First-principles data

compound; space group; system; theory; remark; result
NiLi₂SiO₄; Fmm2; -; PBEsol; -; E_form -2.05 eV/atom
ordered SnS₀.₅Se₀.₅; P4/mmm; -; revTPSS; -; E_form -0.47 eV/atom
intermetallic Ca₃Au₈; Im3̄m; -; PBEsol; -; density of electronic states g(E) within roughly 0.4 eV on either side of the Fermi level 0.412 states/eV per atom
ordered Ba₀.₅Sr₀.₅Zr₀.₅Ti₀.₅O₃; F4̄3m; -; HSE06; -; calculated lowest direct bandgap 3.888 eV
intermetallic LiDyPd₄; F4̄3m; -1.5% biaxial strain in the (001) plane; PBEsol; doubtful: the cells may be in different spin or electronic states, so their differences needn't come from the stated change; out-of-plane strain normal to (001) 1.474 %
ZrSi5N8; F-43m; -; PBEsol; -; electron band mass 0.50 m0
CsSbP2O8; P-3; -1.6% uniaxial strain along [0001]; PBEsol; -; εs 7.1
ordered Cd₀.₅Zn₀.₅Ga₂O₄; F4̄3m; -; GFN1-xTB (tight binding); without LO-TO splitting; highest Γ-point phonon frequency 530 1/cm